[RPBE ΔSCF on r2SCAN+rVV10 geometries] distorted cubic TaN(100) without adsorbates, surface Ta atom (bonded to H and 5 N; 0.6 Å below the adsorbate-free surface's top heavy atom; one of 3 alike) beside intact adsorbed Si2H6, θ = 0.65 nm⁻² (remark: its lab check passed, but had no case like this; the thin slab distorts; the surface is metastable, as it has a lower form; the slab is probably too thin, so it may be 0.4 eV off; at best metastable, as a reacted form is lower): core-level Ta 4f7/2 binding-energy shift (relative to the substrate's own line) = -0.27 eV